## B2 Ti1 (space group P6/mmm), interstitial C diffusion, in the (001) plane, along the fastest direction, CH4 and H2 at 1 bar each, hypothetical dilute solid solution with no compound phases
r2SCAN+rVV10 + harmonic transition-state theory on rescaled r2SCAN geometries and vibrations results
remark: not checked against measurements; one hop wasn't confirmed by a DFT saddle, so a barrier may be higher; reaching this path from the most stable site may cost more
base-10 logarithm of the permeability in atoms per meter per second at 100 °C: -70.5
base-10 logarithm of the permeability in atoms per meter per second at 400 °C: -27.0
base-10 logarithm of the permeability in atoms per meter per second at 800 °C: -6.6

## Ni2 Si1 (space group Pnma), interstitial Ar diffusion, kick-out ground state (Ar replacing Si), along [010], the fastest direction, Ar partial pressure 1 bar, assuming infinite dilution and no compound
r2SCAN + harmonic transition-state theory results
remark: not checked against measurements; the whole cell distorts with the interstitial, so it may depend much on the cell's size; the small cell strains the interstitial, raising its energy; the small cell strains the saddle, raising its energy; one hop wasn't confirmed by a DFT saddle, so a barrier may be higher; a lower path may have been missed; reaching this path from the most stable site may cost more
base-10 logarithm of the permeability in atoms per meter per second at 100 °C: -147.5
base-10 logarithm of the permeability in atoms per meter per second at 400 °C: -75.1
base-10 logarithm of the permeability in atoms per meter per second at 800 °C: -41.4

## Hf (space group P63/mmc), interstitial F diffusion, fast-diffusion direction, little anisotropy, HF/H2 atmosphere at 1 bar per gas, dilute-limit model excluding compound formation
RPBE + harmonic transition-state theory on rescaled r2SCAN geometries and vibrations results
remark: not checked against measurements; beyond the dilute limit, so only a formal value
base-10 logarithm of the permeability in atoms per meter per second at 100 °C: 6.3
base-10 logarithm of the permeability in atoms per meter per second at 400 °C: 11.4

## Ta (space group P42/mnm), interstitial B diffusion, in the (001) plane, along the fastest direction, B2H6 and H2 at 1 bar each, hypothetical dilute solid solution with no compound phases
PBEsol + harmonic transition-state theory on rescaled r2SCAN geometries and vibrations results
remark: the same calculation in r2SCAN missed its lab check on diffusivities; beyond the dilute limit, so only a formal value
base-10 logarithm of the permeability in atoms per meter per second at 100 °C: 19.6
base-10 logarithm of the permeability in atoms per meter per second at 400 °C: 23.2
base-10 logarithm of the permeability in atoms per meter per second at 800 °C: 25.0

## N1 Ta1 (space group P-62m), interstitial P diffusion, P on the N site with that atom kicked out in the ground state, along the fastest diffusion direction, [001], PH3 and H2 at 1 bar each, assuming a dilute solution and no compound formation
PBEsol + harmonic transition-state theory on rescaled r2SCAN geometries and vibrations results
remark: not checked against measurements; the small cell strains the interstitial, raising its energy; the small cell strains the saddle, raising its energy; one saddle of the network is mostly a move of host atoms, with an assumed prefactor; a lower path may have been missed
base-10 logarithm of the permeability in atoms per meter per second at 100 °C: -102.4
base-10 logarithm of the permeability in atoms per meter per second at 400 °C: -46.9
base-10 logarithm of the permeability in atoms per meter per second at 800 °C: -21.0

## Co1 Si2 (space group Fm-3m), interstitial P diffusion, resting configuration: P substitutes for Co and expels it, in P2 gas at 1 bar, ideal dilute solution without compound formation
PBEsol + harmonic transition-state theory on rescaled r2SCAN geometries and vibrations results
remark: not checked against measurements; reaching this path from the most stable site may cost more
base-10 logarithm of the permeability in atoms per meter per second at 100 °C: -15.3
base-10 logarithm of the permeability in atoms per meter per second at 400 °C: -0.5
base-10 logarithm of the permeability in atoms per meter per second at 800 °C: 6.5

## Os (space group P63/mmc), interstitial N diffusion, fastest diffusion direction [001], 1 bar N2, dilute limit assumed, compound formation neglected
r2SCAN + harmonic transition-state theory results
remark: this method missed its lab check on diffusivities; reaching this path from the most stable site may cost more
base-10 logarithm of the permeability in atoms per meter per second at 100 °C: -42.8
base-10 logarithm of the permeability in atoms per meter per second at 400 °C: -15.8
base-10 logarithm of the permeability in atoms per meter per second at 800 °C: -3.2

## Nb1 Si2 (space group P6222), interstitial O diffusion, along the fastest axis, which lies in the (001) plane, O2 pressure of 1 bar, dilute-solution approximation, ignoring compound phases
RPBE + harmonic transition-state theory on rescaled r2SCAN geometries and vibrations results
remark: not checked against measurements; reaching this path from the most stable site may cost more
base-10 logarithm of the permeability in atoms per meter per second at 100 °C: 9.3
base-10 logarithm of the permeability in atoms per meter per second at 400 °C: 12.7
base-10 logarithm of the permeability in atoms per meter per second at 800 °C: 14.5

## N5 Ta4 (space group I4/m), interstitial F diffusion, fluorine substitutes for and ejects a lattice nitrogen atom during migration, along [001], where diffusion is fastest, exposed to HF and H2 at 1 bar each, hypothetical dilute solid solution with no compound formed
PBEsol + harmonic transition-state theory on rescaled r2SCAN geometries and vibrations results
remark: not checked against measurements; one hop wasn't confirmed by a DFT saddle, so a barrier may be higher
base-10 logarithm of the permeability in atoms per meter per second at 100 °C: -69.7
base-10 logarithm of the permeability in atoms per meter per second at 400 °C: -30.7
base-10 logarithm of the permeability in atoms per meter per second at 800 °C: -12.4

## Ti2N (space group P42/mnm), He migration by the interstitial mechanism, in the fastest direction, along [001], under 1 bar of He, as if the solution stayed dilute and no compound formed
RPBE + harmonic transition-state theory on rescaled r2SCAN geometries and vibrations results
remark: not checked against measurements; in at least one functional the barrier is too small to resolve; rough, as the barrier is comparable to kT
base-10 logarithm of the permeability in atoms per meter per second at 100 °C: -28.6
base-10 logarithm of the permeability in atoms per meter per second at 400 °C: -8.6
base-10 logarithm of the permeability in atoms per meter per second at 800 °C: 0.6

## Al1 Sc1 (space group Pm-3m), interstitial He diffusion, exposed to helium at 1 bar, assuming the solute remains dilute and no compound precipitates
r2SCAN+rVV10 + harmonic transition-state theory on rescaled r2SCAN geometries and vibrations results
remark: not checked against measurements
base-10 logarithm of the permeability in atoms per meter per second at 100 °C: -29.0
base-10 logarithm of the permeability in atoms per meter per second at 400 °C: -8.7
base-10 logarithm of the permeability in atoms per meter per second at 800 °C: 0.7

## Ni1 Si2 (space group Fm-3m), interstitial F diffusion, P_HF = P_H2 = 1 bar, hypothetical dilute solution with compound formation suppressed
r2SCAN + harmonic transition-state theory results
remark: not checked against measurements
base-10 logarithm of the permeability in atoms per meter per second at 100 °C: -28.0
base-10 logarithm of the permeability in atoms per meter per second at 400 °C: -7.4
base-10 logarithm of the permeability in atoms per meter per second at 800 °C: 2.2